Calculated properties

compound, symmetry, system, functional, result
LaGaZn, C2/m, -, r²SCAN, resistivity at 300 K 62.9 μΩ cm
InB3N4, Cm, +0.5% biaxial strain in the (001) plane, SevenNet-l3i5 (machine-learned potential), "energy relative to the unstrained cell 0.543 meV/atom; mean in-plane stress, positive in tension 1.934 GPa"
BaSr2CaSe4, Cmmm, -0.75% (010) biaxial strain, GGA-PBEsol, lowest optical phonon at the zone centre (negative if imaginary) 62.54 cm⁻¹; mean electronic relative permittivity 5.627; long-wavelength refractive index (mean over directions) 2.372
MgZn3Se4, R3m, -, GGA-PBEsol, volume 23.2 Å³ per atom